1. Y4AsSe3 (P63/mmc): DFT-PBEsol net spin moment 0.00 μB per atom
2. HfTa10Nb3C7 (P3): DFT-r2SCAN net spin moment 0.00 μB per atom
3. SiP4SeCl2 (P-1): r2SCAN+rVV10 net spin moment 0.00 μB per atom
4. Ca4Ta3NbN8 (P63/mmc): DFT-r2SCAN (remark: the magnetic order is undecided) net spin moment 0.14 μB per atom
5. PdPtS2 (I4122): DFT-HSE06 net spin moment 0.00 μB per atom
6. Nb6PbTe (P4/nmm): r2SCAN+rVV10 net spin moment 0.00 μB per atom
7. NaLiAlBTe4 (I-4): B3LYP net spin moment 0.00 μB per atom
8. C15 CaAl2 (Fd-3m): DFT-r2SCAN net spin moment 0.00 μB per atom
9. CsGaTe2 (C2/m): r2SCAN+rVV10 net spin moment 0.00 μB per atom
10. Pt4SeS3 (I-42m): DFT-r2SCAN net spin moment 0.00 μB per atom
11. Zr3B4Se (R-3m): DFT-r2SCAN net spin moment 0.00 μB per atom
12. InGa2N3 (Cmc21): DFT-r2SCAN net spin moment 0.00 μB per atom
13. SmRhBi (Pnma): DFT-r2SCAN (remark: 4f moments left out) net spin moment 0.00 μB per atom
14. NiPd3O8 (R-3m): DFT-r2SCAN net spin moment 0.00 μB per atom
15. Rb2WO2F4 (P-1): DFT-r2SCAN net spin moment 0.00 μB per atom
16. HfTa23C12 (P3m1): DFT-r2SCAN net spin moment 0.00 μB per atom
17. Bi2ThO4F2 (C2/c): DFT-r2SCAN net spin moment 0.00 μB per atom
18. Zn2BiSb3 (P212121): r2SCAN+rVV10 net spin moment 0.00 μB per atom
19. TaVMn2 (Fm-3m): DFT-r2SCAN net spin moment 0.00 μB per atom
20. NaTlMg6S8 (Fm-3m): DFT-r2SCAN net spin moment 0.00 μB per atom
21. ScTi2N3 (I4/mmm): DFT-r2SCAN net spin moment 0.00 μB per atom
22. NbMo2TcGa3Al17 (P312): DFT-r2SCAN net spin moment 0.00 μB per atom
23. CuGaSi2As4 (I-4): DFT-r2SCAN net spin moment 0.00 μB per atom
24. La2Gd2Cu2TiO10 (P21/c): r2SCAN+U net spin moment 0.00 μB per atom
25. Ba6Sn2NI (P21/c): HSEsol net spin moment 0.00 μB per atom
26. CsNa8Br (Amm2): optB86b-vdW net spin moment 0.00 μB per atom
27. Cu2CdO4 (P2/c): r2SCAN+U net spin moment 0.00 μB per atom
28. CsCuHg5As4Se12 (I-4): r2SCAN+rVV10 net spin moment 0.00 μB per atom
29. spinel zirconium(IV) nitride: r2SCANh net spin moment 0.00 μB per atom
30. Ba2InNbO6 (P4mm): r2SCAN+rVV10 net spin moment 0.00 μB per atom
31. Th2VN3 (Immm): DFT-r2SCAN net spin moment 0.00 μB per atom
32. BaMg2Ga2N4 (P4/m): DFT-r2SCAN net spin moment 0.00 μB per atom